DFT results

Crystal & Symmetry & System & Theory & Remark & Theoretical band gap [eV] & lab value \\
\hline
Mg2BiN & R-3m & - & GGA-PBEsol & - & 0.00 & - \\
ordered HgBr1.5I0.5 & Cm & - & DD-r2SCANH & - & 4.08 & - \\
ordered Ga0.625In0.375Sb & P3m1 & - & r2SCANh & - & 0.30 & - \\
RbLiZnSe2 & I-4m2 & - & HSE & - & 2.92 & - \\
KLa2TaS4O2 & P-1 & - & r²SCAN & - & 1.82 & - \\
Ca3Sc4O9 & R3 & - & rVV10 & - & 3.95 & - \\
La4Co3IrGe4 & I-42m & - & PBEsol+DMFT & - & 0.00 & - \\
ordered PbGe0.25Sn0.75 & Cmm2 & +1.2% uniaxial deformation along [001] & HSE & - & 0.00 & - \\
LuSeH & P-6m2 & - & r²SCAN & - & 1.89 & - \\
Ge4Sn & R3m & - & MN15-L & doubtful: the run may have ended in a false, metastable or unconverged electronic or spin state & 0.00 & - \\
HfO2 & P42/nmc & - & GGA-PBEsol & - & 4.57 & HfO2 (phase not stated): band gap = 6.0 eV \\
wurtzite ZnS & - & under +2.25% shear between [0001] and [1-100] & HSE & - & 3.43 & unstrained ZnS (2H, P63mc): band gap = 3.91 eV (2 K, gap at Gamma) \\
Ga3AlBi3N & Pmm2 & - & GGA-PBEsol & - & 0.00 & - \\
MgCdZnO3 & P21/m & - & HSEsol & - & 2.51 & - \\
Ba2ZnSeO6 & Fm-3m & +2.4% (001) biaxial strain, out-of-plane dimension fixed & vdW-DF3-opt1 & - & 0.00 & - \\
Mg2Cd3Se3Te2 & R3m & -3.6% uniaxial strain along [0001] & r2SCAN+SOC & - & 0.71 & - \\